formula & symmetry & case & method & remark & result \\
\hline
Ga2 Hf1 N4 Zn1 & I-42m, #121 & - & DFT (LDA) & doubtful & hole eff. mass (directional harmonic avg.) 2.109 m0 \\
2H-WS2 & P63/mmc & +2% uniaxial strain along [1-100] & rev-vdW-DF2 & - & energy difference ΔE with respect to the unstrained lattice 4.670 meV/atom; uniaxial stress (tension positive) 4.336 GPa \\